Calculated properties

PBEsol on HSE06 geometries predicts that Rh incorporated on the Ga sublattice in gallium nitride (GaN) (charge -1, spin 3/2, about C3v symmetry, nucleus: Ga with 4 N at 1.95 Å, 5.19 Å from the atom with the most spin) (remark: the isotropic part lacks core polarization) has an A_iso(⁶⁹Ga) of 9.72 MHz and a dipolar hyperfine coupling T(⁶⁹Ga) (A∥ = A_iso + 2T) of 0.52 MHz.